Computed values

Within LAK on r2SCAN geometries, β-Ga2O3 (C2/m) with Pb on 1.67% of the Ga sites (6.3×10²⁰ cm⁻³) (periodic array of neutral dopants, site beside 6 O, at the undoped r2SCAN lattice, site symmetry m, no spin-orbit coupling) (remark: not checked against measurements; another form is close in energy, and other methods may prefer it) is found to have a calculated mean energy of the minority-spin Pb s level in the gap (above the valence band edge) of 2.98 eV, a calculated bottom of the minority-spin Pb s level in the gap (above the valence band edge) of 2.76 eV, a calculated top of the minority-spin Pb s level in the gap (above the valence band edge) of 3.03 eV, a filling of the minority-spin Pb s level in the gap of 0.0 % and a share on Pb of the minority-spin Pb s level in the gap of 36 %.